Compound & Case & Functional & Remark & Result \\
\hline
α-cristobalite SiO2(101) with 4.9 single silanols per nm² & band of the torsion of OH bonded to Si (one mode per cell) at the reacting site before the step Hf-O-H* + InMe3 → Hf-O-InMe2* + CH4 (earlier: HfCl4 binds at O-H and loses Cl as HCl, then H2O replaces the grafted group's Cl with OH, releasing HCl (three times)), 1.6 nm² cell & GGA-PBEsol & not checked against measurements; rough, from few k-points & in-plane IR intensity per cell (x + y) 77 km/mol \\
Si(100)-(2×1) surface made up of H–Si–Si–NH2 dimers with all NH2 groups on one side of the row & band of the wag of NH2 bonded to Si (the lower in wavenumber of 2 such; one mode per cell) at the reacting site after the step N-H* + SiMe3(NMe2) → N-SiMe3* + HNMe2, cell area 1.2 nm² & GGA-PBEsol & not checked against measurements; the product may have lower forms & out-of-plane IR intensity per cell 13 km/mol \\
β-Si3N4(0001) with surface densities of 6.0 nm⁻² for NH2 and 6.0 nm⁻² for NH & band of the bend of NH bonded to two Si (the 2nd highest in wavenumber of 4 such; one mode per cell) at the reacting site after the step N-H* + SiCl4 → N-SiCl3* + HCl, cell area 1.5 nm² & r2SCAN+rVV10 & not checked against measurements; the product may have lower forms & out-of-plane IR intensity per cell 0.1 km/mol \\
amorphous InGaZnO4 surface with 6.9 OH groups per nm² & band of the C-C stretch of CH3 bonded to C (mixed with the O-C stretch of CH bonded to two C and O; the lower in wavenumber of 2 such; one mode per cell) at the reacting site before the step O-AlMe(OiPr)* + H2O → O-Al(OH)(OiPr)* + CH4 (earlier: AlMe2(OiPr) monomer binds at O-H and loses Me as CH4), cell area 1.2 nm² & rev-vdW-DF2 & not checked against measurements; one small patch, and a learned potential made the glass & out-of-plane IR intensity per cell 37 km/mol \\
hydroxylated α-Al2O3(0001) surface with 15.3 bridging OH groups per nm² & band of the skeletal bend at CH bonded to two C (mixed with the skeletal bend at C bonded to two C and Si; the 4th highest in wavenumber of 4 such; one mode per cell) at the reacting site after the step O-H* + SiPh(OMe)3 → O-SiPh(OMe)2* + MeOH, cell area 1.4 nm² & r2SCAN+rVV10 & not checked against measurements; the product may have lower forms & out-of-plane IR intensity per cell 0.3 km/mol \\
Ge(100)-(2×1) surface made up of H–Ge–Ge–OH dimers with all OH groups on one side of the row & band of the Hf-N stretch of N bonded to two C and Hf (mixed with the rock of CH3 bonded to C; the highest in wavenumber of 3 such; one mode per cell) at the reacting site after the step O-H* + Hf(NEtMe)4 → O-Hf(NEtMe)3* + HNEtMe, cell area 1.3 nm² & GGA-PBEsol & not checked against measurements; the product may have lower forms; rough, from few k-points & in-plane IR intensity per cell (x + y) 35 km/mol \\
bare Ru(0001) & band of the Zn-C stretch of CH2 bonded to C and Zn (one mode per cell) at the reacting site after the step ZnEt2 → ZnEt* + Et*, 1.0 nm² cell & GGA-PBEsol & not checked against measurements; the product may have lower forms & out-of-plane IR intensity per cell 4.2 km/mol \\
bare (110) surface of GaAs & band of the symmetric N-C stretch of CH3 bonded to N (one mode per cell) at the reacting site after the step SiMe3(NMe2) → SiMe3* + NMe2*, cell area 1.4 nm² & GGA-PBEsol & not checked against measurements; the product may have lower forms & out-of-plane IR intensity per cell 14 km/mol \\
clean Mo(110) & band of the bend of SiH bonded to four Mo (the lower in wavenumber of 2 such; one mode per cell) at the reacting site after the step SiH3* → SiH2* + H* (earlier: SiH4 dissociates at its bond to H), cell area 1.1 nm² & rev-vdW-DF2 & not checked against measurements; the product may have lower forms & out-of-plane IR intensity per cell 0.0 km/mol \\
hydroxylated m-HfO2(-111) (2.3 terminal OH and 2.3 μ-OH per nm²) & band of the twist of CH2 bonded to two C (mixed with the rock of CH3 bonded to C; one mode per cell) at the reacting site after the step O-H* + Ru(EtCp)(dmpd) → O-Ru(EtCp)* + Hdmpd (dmpd = 2,4-dimethylpentadienyl), cell area 1.3 nm² & rev-vdW-DF2 & not checked against measurements; the product may have lower forms & out-of-plane IR intensity per cell 1.0 km/mol \\